Crystal & System & Functional & Remark & I$_{IR}$ per cell (E ⊥ surface) [km/mol] \\
\hline
amorphous SiO2 with 4.1 OH per nm² & band of the bend of OH bonded to Si (mixed with the motion of the slab's own bonds; the 3rd highest in wavenumber of 3 such; one mode per cell) at the reacting site before the step O-H* + O-Hf(OH)3* → (O)2Hf(OH)2* + H2O (earlier: HfCl4 binds at O-H and loses Cl as HCl, then H2O replaces the grafted group's Cl with OH, releasing HCl (three times)), 1.5 nm² cell & r2SCAN+rVV10 & not checked against measurements; one small patch, and a learned potential made the glass & 54 \\